Calculated properties

At the HSE06 level, GeNiTi (space group P4/nmm) (remark: doubtful: it includes the strain energy of another functional's geometry) shows a ΔEf of -0.67 eV atom⁻¹.
According to PET-OMAD-S (machine-learned potential), HgSSeZn (space group R3m) (under biaxial strain of -1% in the (0001) plane) has a lowest optical-branch frequency at the BZ center (negative for an imaginary mode) of 21.55 cm-1.
At the HSE06 level, Ge5Si3 (space group R3m) shows a lowest optical-branch frequency at the BZ center (negative for an imaginary mode) of 63.29 cm-1.
At the r²SCAN+D4 level, Ag2AlInMgSr (space group C2/m) shows an atomic volume of 23.4 Å³ per atom.